Calculated properties

Within RPBE at r2SCAN's lattice, a substitutional Al atom in diamond cubic silicon (charge -1, Td symmetry) is found to have an average Al–Si bond length (4 bonds of the defect Al, 64-site supercell, single k-point) of 2.409 angstrom.